{"formula": "monoclinic Ga2O3", "case": "In_Ga-V_Ga pair, charge -2, spin 1/2, on the Ga site with 4 O at a mean 1.84 Å and the Ga site with 6 O at a mean 2.00 Å, about Cs symmetry, nucleus: Ga with 4 O at 1.83 to 1.87 Å, 4.29 Å from the atom with the most spin", "xc": "DD-PBE0 on HSE06 geometries", "nuclear quadrupole coupling constant (NQCC) of gallium-69 [MHz]": 14.4, "integrated spin magnetization in the atom's Voronoi volume [electrons]": 0.000}